First-principles data

When the dissociation step *Al(C₂H₅)₃F → *Al(C₂H₅)₂F + *C₂H₅ on the (110) facet of RhAl terminated by both Al and Rh is calculated with optB88-vdW//rev-vdW-DF2 (remark: this method puts whole depositions too far uphill; a bond is so stretched that an adsorbate may be little more than its pieces), the reaction energy (each species adsorbed separately) is -0.51 eV.

We ran scalar-relativistic ωB97M-V on an isolated neutral Mg–Te atom pair (lowest electronic state found, relative to the separate atoms) (remark: not checked against measurements) and found that its interaction energy (0.2 Å apart) is 11005.9 eV, its interaction energy (0.25 Å apart) is 6787.8 eV, its interaction energy (0.3 Å apart) is 4516.7 eV, its interaction energy (0.35 Å apart) is 3151.1 eV, its interaction energy (0.45 Å apart) is 1613.2 eV and its interaction energy (0.5 Å apart) is 1193.3 eV.

When a C atom (bonded to H and 2 C, and to Si of the surface) of intact adsorbed CoCp(CO)2 on clean NiSi(010) (Pnma setting, b the shortest axis) (coverage 0.89 per nm²) is calculated with r²SCAN ΔSCF on r²SCAN+rVV10 geometries (remark: its lab check passed, but had no case like this; the thin slab distorts; the surface is metastable, as it has a lower form; partly dissociated, with a bond stretched by over 18%; a bond of the surface opens), the core-level C 1s binding energy (from the Fermi level, calibrated to one measured line) is 284.19 eV.

We ran B2GP-PLYP-D3(BJ)//ωB97X-D3(BJ) on the gas-phase dissociative ionization e⁻ + BMe(OH)2 → B(OH)2⁺ + CH3 + 2 e⁻ (remark: not checked against measurements) and found that its thermochemical threshold energy at 0 K is 11.14 eV.

We ran r²SCAN+rVV10 on the etch step *GaCl + HCl(g) → *GaCl-Cl + H (on 1 N) (HCl splitting its H-Cl bond) on GaN(0001), with three Cl for every four top Ga atoms (at a site where one N atom starts bonded to Ga at 1.93, Ga at 1.94, Ga at 1.95, Ga at 1.98 Å, 1.05 nm² cell) (remark: not checked against measurements; a higher saddle may lie on the way; a lower path may exist; the polar slab has an unscreened field; the saddle covers only a later part of the step; the saddle covers only part of the step) and found that its reverse barrier is 1.05 eV.

We ran HSE06 (relaxed in HSE06) + transition-state theory with r²SCAN prefactors on an O vacancy in amorphous InGaZnO4 of low density (5.53 g/cm³) (168-atom sample no. 2) (remark: a learned potential made the glass; not checked against measurements) and found that its log10 of the defect's diffusivity in cm²/s (at 100 °C, Fermi level at the conduction band minimum, with trapping at charge 0) is -23.4, its log10 of the defect's diffusivity in cm²/s (at 200 °C, Fermi level at the conduction band minimum, with trapping at charge 0) is -18.9, its log10 of the defect's diffusivity in cm²/s (at 300 °C, Fermi level at the conduction band minimum, with trapping at charge 0) is -16.1 and its log10 of the defect's diffusivity in cm²/s (at 400 °C, Fermi level at the conduction band minimum, with trapping at charge 0) is -14.1.

When a surface Mo atom (bonded to O and 10 Mo, and to Ru of the adsorbate; 1.1 Å below the adsorbate-free surface's top heavy atom; one of 2 alike) beside reacted (benzene)(1,3-cyclohexadiene)ruthenium (split into C6H8Ru (on Mo and O) and C6H6 (with no bond to the surface)) on Mo(110) with half a monolayer of O adsorbed at three-fold hollows in a (2×1) pattern (coverage 0.89 per nm²) is calculated with r²SCAN ΔSCF on r²SCAN+rVV10 geometries (remark: its lab check passed, but had no case like this; other products may be lower), the core-level Mo 3d5/2 binding energy (from the Fermi level, calibrated to one measured line) is 228.10 eV, the core-level Mo 3d5/2 binding-energy shift (relative to the substrate's own line) is 0.20 eV, the initial-state part of the Mo 3d5/2 shift (relative to the substrate's own line) is 0.32 eV and the final-state (screening) part of the Mo 3d5/2 shift (relative to the substrate's own line) is -0.12 eV.

When a Ge vacancy near the pseudomorphic Si₀.₇₅Ge₀.₂₅/Si(001) interface (0.7 Å into the Si0.75Ge0.25 from interface 1, at a site bonded to 4 Si, Fermi level at the VBM of Si0.75Ge0.25, against Ge) is calculated with DFT-HSE06 (remark: one site in one model; the defect moves or rebonds away from this site; not checked against measurements), the formation energy (charge -1) is 4.06 eV.